Crystal	Case	Functional	Remark	Result
amorphous In-Ga-Zn oxide (In:Ga:Zn = 2:1:3)	In atom (bonded to 5 O; to 6 O without the defect; 2.55 Å from the defect) at an O vacancy holding one H (charge +1; as H on metal; the missing O was bonded to 3 In and 1 Zn; nearest metals In at 2.0 Å, Zn at 2.3 Å, In at 2.4 Å, In at 2.5 Å and Zn at 2.8 Å)	LAK on r²SCAN geometries	such values missed their lab check, which had only other elements; a learned potential made the glass	¹¹⁵In nuclear quadrupole coupling constant (C_Q) 247 MHz
amorphous oxide of In and Ga in the atomic ratio 2:1	In atom (bonded to 6 O; 3.59 Å from the defect) at interstitial H (charge +1; as a hydroxyl; nearest metals In at 2.6 Å, In at 2.8 Å, In at 2.8 Å, Ga at 3.3 Å and In at 3.6 Å)	DFT-r2SCAN	such values missed their lab check, which had only other elements; a learned potential made the glass	¹¹⁵In nuclear quadrupole coupling constant (C_Q) 154 MHz; asymmetry η<sub>Q</sub> of the quadrupole coupling tensor 0.61
a-InGaZnO<sub>4</sub> (cooling rate 3 K/ps)	In atom (bonded to 6 O; 3.75 Å from the defect) at an O vacancy with one H 2.2 Å away (charge -1; as H on metal; the missing O was bonded to 2 Ga and 1 Zn; the metals nearest to the vacant site are Ga at 1.6 Å, Ga at 1.6 Å, Zn at 2.1 Å, Ga at 3.2 Å and Zn at 3.4 Å)	DFT-r2SCAN	such values missed their lab check, which had only other elements; a learned potential made the glass; metals trap two of the electrons, and in HSE06 such forms are almost never as stable as charge +1	¹¹⁵In nuclear quadrupole coupling constant (C_Q) 224 MHz; asymmetry η<sub>Q</sub> of the quadrupole coupling tensor 0.34
amorphous oxide of In and Ga in the atomic ratio 1:2	In atom (bonded to 5 O; to 6 O without the defect; 2.50 Å from the defect) at an O vacancy (charge 0; the missing O was bonded to 2 In and 1 Ga; nearest metals Ga at 1.4 Å, In at 2.1 Å, In at 2.5 Å, Ga at 2.9 Å and Ga at 3.3 Å)	HSE06 on r²SCAN geometries	such values missed their lab check, which had only other elements; a learned potential made the glass	¹¹⁵In nuclear quadrupole coupling constant (C_Q) 179 MHz